We ran r2SCAN on HSE06 geometries on Ge on Si's site next to interstitial F in α-quartz SiO2 (P3221) (charge 0, spin 1/2, about C1 symmetry, nucleus: Ge with 4 O at 1.72 to 1.97 Å and 1 F at 1.82 Å, part of the defect, 1.97 Å from the atom with the most spin) (remark: HSE06, which gave the structure, may spread the hole too far; the isotropic part lacks core polarization) and found that its isotropic hyperfine coupling A_iso of the ⁷³Ge nucleus is 10.4 MHz and its ⁷³Ge axial hyperfine parameter b (defined by A∥ = a + 2b) is 0.45 MHz.

When a vacancy of Ge next to a vacancy of Si in zinc-blende SiGe (F-43m) (an ordered alloy, charge -1, spin 1/2, about C1 symmetry, nucleus: Ge with 4 Si at 2.41 to 2.60 Å, 5.32 Å from the atom with the most spin) is calculated with DD-PBE0 on HSE06 geometries (remark: the ground state is unsure; sensitive to the k-mesh; rough, as it's sensitive to the k-mesh; the isotropic part lacks core polarization), the isotropic hyperfine coupling A_iso of the ⁷³Ge nucleus is -17.0 MHz and the ⁷³Ge axial hyperfine parameter b (defined by A∥ = a + 2b) is -1.47 MHz.